Computed values

PBE run on orthorhombic GeSi5 (#44) (remark: doubtful: it includes the strain energy of another functional's geometry) finished: formation energy = 0.02 eV per atom